Computed values

- PbSrGe$_{2}$O$_{6}$ (P4/mmm, #123), in the BaSrGe$_{2}$O$_{6}$ lattice: GGA-PBE elastic constant C44 126.0 GPa
- TiNb2CN2 (I4mm): MACE-MPA-0 (machine-learned potential) elastic constant C44 107.2 GPa, Poisson's ratio (Hill average) 0.289, longitudinal speed of sound in a polycrystal 8.187 km/s, transverse speed of sound in a polycrystal 4.459 km/s, elastic Debye temperature 673.1 K
- Hg$_{2}$SeTe (P3m1, #156): GGA-PBEsol (remark: doubtful) elastic constant C44 11.19 GPa, Poisson's ratio (Hill average) 0.372, longitudinal speed of sound in a polycrystal 2.796 km/s, transverse speed of sound in a polycrystal 1.261 km/s, elastic Debye temperature 133.8 K
- Al$_{3}$PAs$_{2}$ (P3m1, #156), in the Ga$_{3}$PAs$_{2}$ lattice: PET-OMAD-S (machine-learned potential) elastic constant C44 33.18 GPa, Poisson's ratio (Hill average) 0.286, longitudinal speed of sound in a polycrystal 6.173 km/s, transverse speed of sound in a polycrystal 3.377 km/s, elastic Debye temperature 401.3 K
- CsHgSb (P6$_{3}$/mmc, #194): PBE+D3(BJ) (remark: doubtful) elastic constant C44 13.38 GPa, Poisson's ratio (Hill average) 0.233, longitudinal speed of sound in a polycrystal 2.665 km/s, transverse speed of sound in a polycrystal 1.572 km/s, elastic Debye temperature 153.4 K
- γ-MoC (P-6m2, #187): SevenNet-0 (machine-learned potential) elastic constant C44 149.9 GPa, Poisson's ratio (Hill average) 0.329, longitudinal speed of sound in a polycrystal 7.914 km/s, transverse speed of sound in a polycrystal 3.994 km/s, elastic Debye temperature 608.4 K; vs observed: MoC (hexagonal): Poisson's ratio = 0.204; MoC (phase not stated): Debye temperature = 620 K
- Li$_{3}$CaMnAs$_{3}$ (R-3, #148): PET-OMat-S (machine-learned potential) elastic constant C44 27.91 GPa, Poisson's ratio (Hill average) 0.285, longitudinal speed of sound in a polycrystal 4.402 km/s, transverse speed of sound in a polycrystal 2.415 km/s, elastic Debye temperature 296.4 K
- Sc$_{4}$In$_{2}$AlN$_{7}$ (R3m, #160): PET-OMat-S (machine-learned potential) elastic constant C44 96.92 GPa, Poisson's ratio (Hill average) 0.251, longitudinal speed of sound in a polycrystal 7.844 km/s, transverse speed of sound in a polycrystal 4.521 km/s, elastic Debye temperature 661.9 K